Calculated properties

## NbSiC2(11-20) surface [R3m], thickness t = 4.8 Å
AM05 results
remark: doubtful: it includes the strain energy of another functional's geometry
specific surface energy: 1.97 J/m²

## InGaNSb(11-20) surface [P3m1], thickness t = 7.8 Å
PET-OMat-S (machine-learned potential) results
specific surface energy: 0.12 J/m²

## Y2C electride(11-20) surface, thickness t = 9.0 Å
LDA results
remark: doubtful: it includes the strain energy of another functional's geometry
specific surface energy: 1.45 J/m²

## ordered Cd0.5Zn0.5Se(11-20) surface [P3m1], thickness t = 10.3 Å
r2SCAN+D3(BJ)-ATM results
remark: doubtful: it includes the strain energy of another functional's geometry
specific surface energy: 0.40 J/m²

## InGaSb2 [P3m1], (11-20) surface, 6.8 Å film
PBEsol+D3 results
remark: doubtful: it includes the strain energy of another functional's geometry
specific surface energy: 0.57 J/m²

## TaSi [P63/mmc], (0001) surface, 14.8 Å film
PBEsol results
remark: doubtful: it includes the strain energy of another functional's geometry
specific surface energy: 1.41 J/m²

## ilmenite CdSnO3(0001) surface [R-3], thickness t = 5.0 Å
PBEsol results
specific surface energy: 0.58 J/m²

## PdTe2(001) surface [Pa-3], thickness t = 13.4 Å
PBE results
specific surface energy: 0.23 J/m²

## h-BN-type MgO(0001) surface, thickness t = 8.5 Å
PBEsol results
remark: doubtful: it includes the strain energy of another functional's geometry
specific surface energy: 0.92 J/m²
experiment: MgO (Fm-3m): mean surface energy = 1.04 J/m² (powder, smoke particles, heat of solution)

## LiGaO2 [Pna21], (100) surface, 8.1 Å film
PBEsol results
specific surface energy: 1.36 J/m²

## L12 LuGa3(111) surface, thickness t = 7.2 Å
LDA results
remark: doubtful: it includes the strain energy of another functional's geometry
specific surface energy: 1.28 J/m²

## half-Heusler ScPdSb [F-43m], (110) surface, 4.4 Å film
WC results
remark: doubtful: it includes the strain energy of another functional's geometry
specific surface energy: 1.34 J/m²